The reaction RuO4 → RuO4* (between the inhibitors) at a full inhibitor layer of 1-hexyne (bound by BuCCH → C6H9* + ½ H2; 6.1 per nm²) on Cu (111), bare (1.48 nm² cell) was studied in r2SCAN+rVV10 (remark: not checked against measurements; the adsorbed precursor is ionized, so this holds only at about one per cell; the inhibitors move aside, over an unknown barrier; the top may be a constrained point on the way into the layer), where its activation barrier (from the adsorbed state) equals 1.05 eV.